tetragonal cadmium iron oxide (I4₁/amd)
functional: r2SCAN
enthalpy of formation: -1.53 eV/atom
experiment: CdFe2O4 (Fd-3m): formation enthalpy = -1065 kJ/mol (298 K)

hexagonal MgTe₃Zn₂ (P6₃mc)
functional: PBE+D3(BJ)
enthalpy of formation: -0.50 eV/atom

monoclinic LaO₇ScSi₂ (C2)
functional: PBE
remark: doubtful: it includes the strain energy of another functional's geometry
enthalpy of formation: -3.13 eV/atom

orthorhombic ordered Sn₀.₅Ge₀.₅O₂ (Cmmm)
functional: r2SCAN
enthalpy of formation: -1.83 eV/atom